Simulation summary

Crystal	Symmetry	System	Functional	Theoretical smallest direct gap [eV]
lead zirconium bromide PbZrBr6	-	free-standing 2D crystal, -1.5% in-plane biaxial strain	rSCAN	2.998
Li7SbO6	R3	[1-100]–[11-20] shear strain: +2.4%	HSE06@PBE	5.562